According to PBEsol, a (010)-oriented surface of Sn5Al3Ir8Ta8Li3 (space group Pmm2) has a γ_surf of 2.50 J/m².
At the r2SCAN level, a (20-1)-oriented surface of Nb2Ta15Ti2Bi5O54 (space group P1) shows a γ_surf of 0.88 J/m².
According to r2SCAN+D4, the (001) surface of ZrTe3 (space group P21/m) has a γ_surf of 0.15 J/m².
At the r2SCAN level, a (11-1)-oriented surface of W2ZnSrNa8N8 (space group C2) shows a γ_surf of 0.70 J/m².
At the r2SCAN level, a (010)-oriented surface of Cr5B4 (space group Immm) shows a γ_surf of 2.53 J/m².
At the r2SCAN level, the (110) surface of TaP (space group I41md) shows a γ_surf of 2.47 J/m².
According to r2SCAN, the (011) surface of Gd8CuGa7O24 (space group P21/c) (remark: may be polar) has a γ_surf of 1.53 J/m².
At the r2SCAN+rVV10 level, a (100)-oriented surface of CuAgSrSiSe4 (space group I-4) shows a γ_surf of 0.44 J/m².